Compound; Case; Method; Remark; Result
amorphous Si₃N₄ with 4.3×10¹⁴ cm⁻² NH₂ and 4.3×10¹⁴ cm⁻² NH; "reaction [C2H3O2]* + Hf(MeCp)2Me(OMe) → Me* + [C2H3O2]Hf(MeCp)2(OMe) (Hf(MeCp)2Me(OMe) = methoxo(methyl)bis(methylcyclopentadienyl)hafnium) at a full inhibitor layer of acetic acid (bound by AcOH + NH2* → C2H3O2* + NH3; 4.3 per nm²), 1.16 nm² cell, gas at 10 Pa"; transition-state theory on HSE06-D3(BJ)//r2SCAN+rVV10; "not checked against measurements; an unconfirmed saddle; its edge-sharing tetrahedra may be unusually reactive; one patch of a glass that a learned potential made; the separated products may be too high; the slab has a lower form; with estimated vibrations"; "log10 of the net rate per site in s⁻¹ at 150 °C, for this reaction in the absence of competing ones -29.4; log10 of the net rate per site in s⁻¹ at 250 °C, for this reaction in the absence of competing ones -24.8; log10 of the net rate per site in s⁻¹ at 350 °C, for this reaction in the absence of competing ones -21.6"
clean tungsten (110) surface; "reaction Mo(CO)6 → Mo(CO)5* + CO* at a full inhibitor layer of ethanethiol (bound by EtSH → C2H5S* + ½ H2; 6.1 per nm²), less one molecule per cell,, 1.48 nm² cell, gas at 10 Pa"; transition-state theory on rev-vdW-DF2//r2SCAN+rVV10; "not checked against measurements; from a constrained structure, not a true saddle; other bonds change too; the inhibitors move aside, over an unknown barrier; the top may be a constrained point on the way into the layer; with estimated vibrations"; "log10 of the net rate per site in s⁻¹ at 150 °C, for this reaction in the absence of competing ones -2.2; log10 of the net rate per site in s⁻¹ at 250 °C, for this reaction in the absence of competing ones -1.9; log10 of the net rate per site in s⁻¹ at 350 °C, for this reaction in the absence of competing ones -1.8"
amorphous SiO2 with 4.1 OH per nm²; "reaction O-H* + AlMe2(OiPr) → O-AlMe2* + iPrOH (AlMe2(OiPr) = isopropoxodimethylaluminium) at a full inhibitor layer of (dimethylamino)trimethylsilane (bound by SiMe3(NMe2) + H* → SiC3H9* + C2H7N; 2.8 per nm²), less one molecule per cell,, 1.45 nm² cell, gas at 10 Pa"; transition-state theory on r2SCAN+rVV10; "not checked against measurements; from a constrained structure, not a true saddle; one patch of a glass that a learned potential made; the slab has a lower form; the true top may be higher; with estimated vibrations"; "log10 of the net rate per site in s⁻¹ at 150 °C, for this reaction in the absence of competing ones 4.4; log10 of the net rate per site in s⁻¹ at 250 °C, for this reaction in the absence of competing ones 4.0; log10 of the net rate per site in s⁻¹ at 350 °C, for this reaction in the absence of competing ones 3.2"
amorphous HfO2 with 6.7 OH per nm²; "reaction O-H* + Hf(NMe2)4 → O-Hf(NMe2)3* + HNMe2 (Hf(NMe2)4 = tetrakis(dimethylamido)hafnium) at a full inhibitor layer of hexanethiol (bound by HexSH + OH* → C6H13S* + H2O; 4.2 per nm²), 1.19 nm² cell, gas at 10 Pa"; transition-state theory on ωB97M-V//r2SCAN+rVV10; "not checked against measurements; a higher saddle may lie on the way; from a constrained structure, not a true saddle; one patch of a glass that a learned potential made; the top may be a constrained point on the way into the layer; with estimated vibrations"; "log10 of the net rate per site in s⁻¹ at 150 °C, for this reaction in the absence of competing ones -28.0; log10 of the net rate per site in s⁻¹ at 250 °C, for this reaction in the absence of competing ones -24.2; log10 of the net rate per site in s⁻¹ at 350 °C, for this reaction in the absence of competing ones -21.6"
bare Ru(0001); "reaction [C6H13S]* + Ru(tmm)(CO)3 → [C6H13S]Ru(tmm)(CO)2* + CO (Ru(tmm)(CO)3 = tricarbonyl(trimethylenemethane)ruthenium) at a full inhibitor layer of hexanethiol (bound by HexSH → C6H13S* + ½ H2; 5.7 per nm²), 1.57 nm² cell, gas at 10 Pa"; transition-state theory on optB88-vdW//r2SCAN+rVV10; "not checked against measurements; a higher saddle may lie on the way; a spectator ligand has slipped on or left its metal; from a constrained structure, not a true saddle; with estimated vibrations"; "log10 of the net rate per site in s⁻¹ at 150 °C, for this reaction in the absence of competing ones -32.3; log10 of the net rate per site in s⁻¹ at 250 °C, for this reaction in the absence of competing ones -26.4; log10 of the net rate per site in s⁻¹ at 350 °C, for this reaction in the absence of competing ones -22.3"
clean TiN (100) facet; "reaction MoO2Cl2 → MoO2Cl* + Cl* at a full inhibitor layer of butylphosphonic acid (bound by BuPO3H2 → PC4H10O3* + ½ H2; 5.6 per nm²), 1.78 nm² cell, gas at 10 Pa"; transition-state theory on r2SCAN+rVV10; "not checked against measurements; from a constrained structure, not a true saddle; its electronic state is in doubt; the final products' energy is unknown; with estimated vibrations"; "log10 of the net rate per site in s⁻¹ at 250 °C, for this reaction in the absence of competing ones -57.4; log10 of the net rate per site in s⁻¹ at 400 °C, for this reaction in the absence of competing ones -45.1; log10 of the net rate per site in s⁻¹ at 550 °C, for this reaction in the absence of competing ones -37.2"
OH-terminated amorphous Al₂O₃ (7.2 OH nm⁻²); "reaction [C6H6N]* + WCl5 → Cl* + [C6H6N]WCl4 at a full inhibitor layer of aniline (bound by aniline + OH* → C6H6N* + H2O; 4.5 per nm²), 1.11 nm² cell, gas at 10 Pa"; transition-state theory on rev-vdW-DF2//r2SCAN+rVV10; "not checked against measurements; one patch of a glass that a learned potential made; the slab has a lower form; the top may be a constrained point on the way into the layer; with estimated vibrations"; "log10 of the net rate per site in s⁻¹ at 250 °C, for this reaction in the absence of competing ones -23.4; log10 of the net rate per site in s⁻¹ at 400 °C, for this reaction in the absence of competing ones -18.5; log10 of the net rate per site in s⁻¹ at 550 °C, for this reaction in the absence of competing ones -15.3"